First-principles data

We ran r²SCAN on a $\mathrm{Ni_{Ir}}^{×}$ center (next to 10 Ir and 2 Ni) in Ir$_{3}$Ni (No. 47) (32-atom cell, Ir-rich growth conditions) and found that its defect formation energy is 0.26 eV.

When ScIn2N3 (P-3m1) is calculated with GGA-PBEsol, the theoretical widest gap near the Fermi level is 1.199 eV and the theoretical gap between filled and empty levels is 1.199 eV.